Simulation summary

wurtzite ZnO (space group P6₃mc), hydrogen in an interstitial position, charge +1, C3v symmetry, local vibrational mode: the 3rd highest of 3, mostly of atoms other than the defect's H, in a phonon gap by r²SCAN -> squared amplitude of the normalised mass-weighted eigenvector on one O atom at a distance of 0.97 Å from the defect H 0.65, fraction of the mode's kinetic energy localized on the defect's H atom 0.04
amorphous SiO₂ surface with an OH density of 4.1 nm⁻², RuO4 adsorbed on a full inhibitor layer of (dimethylamino)trimethylsilane (bound by SiMe3(NMe2) + H* → SiC3H9* + C2H7N; 2.8 per nm²), A = 1.45 nm² per cell by transition-state theory on optB88-vdW//r²SCAN+rVV10 (remark: not checked against measurements; one patch of a glass that a learned potential made; the slab has a lower form; with estimated vibrations) -> Arrhenius desorption activation energy of the intact molecule at 250 °C 0.32 eV, log10 k_des (k_des in s⁻¹) for desorption of the intact molecule at 150 °C 11.6, log10 k_des (k_des in s⁻¹) for desorption of the intact molecule at 250 °C 12.3, log10 k_des (k_des in s⁻¹) for desorption of the intact molecule at 350 °C 12.8
Ga₂O₃ (amorphous), Ga atom (bonded to 4 O; 2.93 Å from the defect) at an O vacancy holding one H (charge +1; as H on metal; the missing O was bonded to 3 Ga; nearest metals Ga at 1.7 Å, Ga at 2.0 Å, Ga at 2.0 Å, Ga at 2.9 Å and Ga at 3.1 Å) by r²SCAN (remark: such values missed their lab check; a learned potential made the glass) -> C_Q(⁷¹Ga) 26.5 MHz, electric field gradient asymmetry parameter 0.67
fcc Ir(111) / 4 atomic planes of Mo2N (fcc metal with ordered N in half of its octahedral holes)(001) / fcc Ir(111) junction, bottom layer first, near-coincidence cell with 17, 6 and 17 surface unit cells, strain no more than 2.1%, twist angles between neighbouring crystals' close-packed directions θ1 = 4°, θ2 = 4°, parallel lead orientations (no twin) by RPBE (remark: the same calculation in r2SCAN missed its lab check; an idealized interface; a layer is distorted or partly rebuilt; a lower structure may exist) -> thermodynamic work of adhesion, upper iridium on Mo₂N 3.33 J m-2